Simulation summary

compound, symmetry, method, D_calc [g/cc], cohesive energy [eV per atom]
OsSi₂P₄, No. 36, r2SCAN meta-GGA, 5.35, 4.80